{"compound": "KOsOF4", "space_group": "C2/m, no. 12", "method": "DFT-r2SCAN", "11 component of the elastic stiffness tensor in Voigt notation [GPa]": 39.7, "12 component of the elastic stiffness tensor in Voigt notation [GPa]": 3.2, "13 component of the elastic stiffness tensor in Voigt notation [GPa]": 11.1, "22 component of the elastic stiffness tensor in Voigt notation [GPa]": 358, "23 component of the elastic stiffness tensor in Voigt notation [GPa]": 23.6, "33 component of the elastic stiffness tensor in Voigt notation [GPa]": 55.0}